crystal	system	functional	remark	minimum energy thermochemically required for the reaction at 0 K [eV]
gas-phase dissociative ionization e⁻ + CrCpF → CrF + Cp⁺ + 2 e⁻	-	CCSD(T)//ωB97X-D3(BJ)	not checked against measurements	11.82
gas-phase dissociative electron attachment e⁻ + BCl2(iPr-amd) → BCl(iPr-amd) + Cl⁻	iPr-amd: N,N'-diisopropylacetamidinato	ωB97M-V//ωB97X-D3(BJ)	not checked against measurements	0.94